Calculated properties

mono-H-terminated Si(111), one H per top-layer Si, etch step (*Si)3SiH + HBr(g) → (*Si)3SiBr + H2(g) (HBr replacing H), A = 1.15 nm² per surface cell by transition-state theory on rev-vdW-DF2//r2SCAN+rVV10 (remark: r2SCAN+rVV10 missed its lab check on barriers) => log10 of the rate per vacant site in s⁻¹ for barrier crossing from the gas phase, 1 Torr and 25 °C -14.0, log10 of the rate per vacant site in s⁻¹ for barrier crossing from the gas phase, 1 Torr and 250 °C -6.7, log10 of the rate per vacant site in s⁻¹ for barrier crossing from the gas phase, 1 Torr and 600 °C -2.7, log10 k_ads→TS (s⁻¹) at 25 °C, adsorbed state as reactant -6.6